{"formula": "Li3PuO4", "sg": "I4/mmm", "xc": "HSE06", "net magnetization [μ_B/atom]": 0.4}
{"formula": "InAl3SbAs3", "sg": "P3m1", "xc": "PET-OMat-S (machine-learned potential)", "wavenumber of the lowest-lying optical phonon at the Brillouin zone centre (negative if imaginary) [1/cm]": 41.13}
{"formula": "MoWO₆", "case": "atomically thin sheet, +2% biaxial strain in its plane", "xc": "PBEsol", "remark": "doubtful: the cell isn't fully relaxed", "computed smallest direct gap [eV]": 2.418}
{"formula": "Al₅RhTa", "sg": "P4/mmm, tetragonal", "case": "on the lattice of ZrRhAl5", "xc": "PET-OMAD-S (machine-learned potential)", "bulk elastic modulus [GPa]": 107}
{"formula": "WSnO₅", "sg": "C2, monoclinic", "case": "+1% uniaxial strain along [010]", "xc": "PBEsol", "hole eff. mass (directional harmonic avg.) [m_e]": 2.987, "elastic strain energy [meV/atom]": 0.402, "uniaxial stress (tension positive) [GPa]": 1.323}
{"formula": "CoSeS", "sg": "Pmn2₁, orthorhombic", "case": "spins alternating (110) planes", "xc": "PBEsol", "atomic volume [A^3/atom]": 15}
{"formula": "Ta₃V₂TiGe₃", "sg": "Amm2, orthorhombic", "xc": "r2SCAN", "net magnetization [μ_B/atom]": 0.4}
{"formula": "CdRb₂GeTe₄", "sg": "I4̄2m, tetragonal", "xc": "PBEsol", "arithmetic mean of the Voigt and Reuss shear moduli [GPa]": 8.41, "modulus of elasticity (Hill average) [GPa]": 21.86, "C11 [GPa]": 30.68, "C12 [GPa]": 11.63, "C13 [GPa]": 8.43}
{"formula": "RhAgRb₂Cl₆", "sg": "Fm3̄m, cubic", "xc": "HSE06", "E_form [eV atom⁻¹]": -1.3}
{"formula": "PtLaAs", "sg": "I4₁md, tetragonal", "xc": "LDA", "remark": "doubtful: it includes the strain energy of another functional's geometry", "E_form [eV atom⁻¹]": -1.3}
{"formula": "BiSrSbB₂O₇", "sg": "R3, rhombohedral", "xc": "r2SCAN", "conduction-band effective mass [m_e]": 0.60}
{"formula": "PdAu3Sn6", "sg": "P3m1", "case": "-2.4% biaxial strain in the (0001) plane", "xc": "LDA", "remark": "doubtful: the average over energy may be far from the value at the Fermi level itself, and can even change the other way", "D(E) averaged from about 0.2 eV below to about 0.2 eV above EF [states/eV per atom]": 0.423}